- Si5C4Ge (Imm2), -3% uniaxial deformation along [010]: DFT (r2SCAN) (remark: doubtful) energy relative to the unstrained cell 11.90 meV/atom
- CoAgNa2O3 (P-1): PBE+U largest spin moment on one atom 2.950 μB
- HgCdSSe (R3m), (0001) plane strained biaxially by -3%, remaining dimensions unchanged: PET-MAD-S 1.6 (machine-learned potential) (remark: without LO-TO splitting) top optical phonon 276 cm-1
- rutile SnO2 (P42/mnm), starting from orthorhombic Pnnm: DFT-PBE bulk modulus 172 GPa; vs expt.: bulk modulus 205 GPa
- Zn2Cd3S3Se2 (Cm), under uniaxial strain of +2.25% in the [001] direction, other dimensions fixed: DFT-PBEsol mean electron mass 0.10 m_e
- Ga4AsSb3 (R3m), (0001)-plane biaxial strain: +1.5%: DFT-PBEsol strain normal to the (0001) plane -0.801 %
- AgPtMg2 (P4/mmm), strained +5.4% in shear between [100] and [001]: DFT-PBEsol density of states within about 0.2 eV of the Fermi level 0.331 states/eV per atom, mean Fermi velocity 7.893 10⁵ m/s, shear stress 3.776 GPa
- Ga7P4As2Sb (Cm): SevenNet-l3i5 (machine-learned potential) elastic Debye temperature 316.8 K
- Hf2CuAl3 (Cm), -3% biaxial strain in the (001) plane: DFT-PBE density of states within about 0.2 eV of the Fermi level 0.392 states/eV per atom
- TaTiSi2 (Pm), pressure: 2.5 GPa: DFT-PBE volume 15.1 Å³/atom
- rock-salt CsBr (Fm-3m), -4.5% biaxial strain in the (001) plane, other dimensions held: hybrid DFT (HSE06) calculated smallest direct gap 5.608 eV; vs expt.: unstrained CsBr (CsCl type, Pm-3m): band gap 7.3 eV (mostly low-temperature values)
- ZnCd2MgS4 (P3m1), (0001)-plane biaxial strain: +1%: PET-OMAD-S (machine-learned potential) volume 23.0 Å³/atom
- MoSSe, two-dimensional crystal: HSE06@PBE (remark: doubtful) electron affinity 3.12 eV
- AlOCl (Pmmn), -2% uniaxial deformation along [100]: HSE06@PBE calculated smallest direct gap 7.393 eV
- Ti2PbCaO5S (Amm2), pressure: 10 GPa: r²SCAN+rVV10 volume 13.3 Å³/atom
- HgZn5S4Se2 (Cm), +1.5% biaxial strain in the (001) plane: SevenNet-0+D3(BJ) (machine-learned potential) volume 21.9 Å³/atom
- AgCrVO4 (Cmcm): PBE+U volume 13.1 Å³/atom
- WGeSi (I4mm), strained +3.38% in shear between [100] and [001]: LDA (VWN) calculated band gap 0.00 eV
- GaLiC (F-43m): PET-OMAD-S (machine-learned potential) lowest optical phonon at the zone centre (negative if imaginary) 435.0 cm⁻¹
- MnSe (Fm-3m): MACE-MPA-0 (machine-learned potential) (remark: not the ground state) shear modulus (Hill average) 30.15 GPa, Young's modulus (Hill average) 77.08 GPa, elastic constant C11 109.7 GPa, elastic constant C12 32.06 GPa, elastic constant C44 25.43 GPa, Poisson's ratio (Hill average) 0.278
- half-Heusler PdScSb, (110)-plane biaxial strain: +2.25%: DFT-PBEsol volume 21.3 Å³/atom
- GaAlCs2S4 (C2), (001)-plane biaxial strain: -2.4%: MS2 mean electron mass 0.45 m_e
- rocksalt SnTe, (0001)-plane biaxial strain: +1.5%: DFT-PBE energy relative to the unstrained cell 2.255 meV/atom, mean in-plane stress, positive in tension 0.831 GPa
- Al4Se3S (P3m1): r²SCAN+D4 volume 24.3 Å³/atom